amorphous InGaZnO4, Ga atom (with a share of the trapped electrons; neighbours O at 1.85, 1.88 and 1.94 Å; nearest metal In at 2.69 Å; 3.0 Å from the defect) at interstitial H (charge -1; as a hydroxyl; nearest metals Ga at 2.4 Å, Zn at 2.7 Å, In at 2.7 Å, Ga at 2.9 Å and Ga at 3.0 Å) by r2SCAN ΔSCF (remark: not checked against measurements; a learned potential made the glass; metals trap two of the electrons, and in HSE06 such forms are almost never as stable as charge +1; includes a lasting rearrangement of the glass; without the cell's charged background, about 0.2 eV higher per unit of positive charge) → XPS chemical shift ΔE_b of the Ga 2p level relative to its mean in the defect-free film -0.53 eV
wurtzite gallium mononitride, interstitial Ga (Ga_i), charge +1, atom: Ga with 3 N at 1.90 to 2.10 Å and 6 Ga at 2.25 to 2.71 Å, part of the defect by HSE06 ΔSCF on r2SCAN geometries (remark: such values missed their lab check, which had only other elements) → ΔE_B(Ga 2p) relative to the perfect crystal 0.55 eV
β-gallium sesquioxide [C2/m], interstitial Ga (Ga_i), charge +1, atom: Ga with 4 O at 1.79 to 1.93 Å, 2.7 Å from the defect by HSE06 ΔSCF on r2SCAN geometries (remark: such values missed their lab check, which had only other elements) → Ga 2p core-level shift relative to the same site in the perfect crystal 0.53 eV, Ga 2p binding energy minus its site-averaged value in the defect-free lattice 0.58 eV
amorphous phase of In-Ga-Zn-O with 1:4:1 cation stoichiometry, Ga atom (neighbours O at 1.79, 1.83, 1.88 and 1.90 Å; nearest metal Ga at 2.91 Å; 2.97 Å from the defect) at interstitial H (charge +1; as a hydroxyl; nearest metals Ga at 2.4 Å, Ga at 2.6 Å, In at 2.6 Å, Ga at 2.8 Å and Ga at 2.9 Å) by HSE06 ΔSCF on r2SCAN geometries (remark: not checked against measurements; a learned potential made the glass; includes a lasting rearrangement of the glass; without the cell's charged background, about 0.2 eV higher per unit of positive charge) → XPS chemical shift ΔE_b of the Ga 2p level relative to its mean in the defect-free film 0.48 eV
zinc-blende gallium monoarsenide, Li interstitial (Li_i), charge +1, atom: Ga with 4 As at 2.44 to 2.50 Å and 1 Li at 2.89 Å, 2.9 Å from the defect by r2SCAN ΔSCF (remark: such values missed their lab check, which had only other elements; one k-point can split like atoms by about 0.3 eV) → ΔE_B(Ga 2p) relative to the perfect crystal 0.32 eV, Ga 2p BE shift due to initial-state effects, relative to the perfect lattice 0.33 eV, final-state contribution to the Ga 2p core-level shift relative to the perfect crystal -0.01 eV
non-crystalline Ga-Zn oxide of metal composition Ga:Zn = 1:1, Ga atom (neighbours O at 1.81, 1.86, 1.89, 2.06 and 2.13 Å; nearest metal Ga at 2.78 Å; 2.4 Å from the defect) at interstitial H (charge +1; as a hydroxyl; nearest metals Ga at 2.4 Å, Ga at 2.4 Å, Ga at 2.9 Å, Ga at 3.1 Å and Ga at 3.7 Å) by LAK ΔSCF on r2SCAN geometries (remark: not checked against measurements; a learned potential made the glass; without the cell's charged background, about 0.2 eV higher per unit of positive charge) → XPS chemical shift ΔE_b of the Ga 2p level relative to its mean in the defect-free film 0.15 eV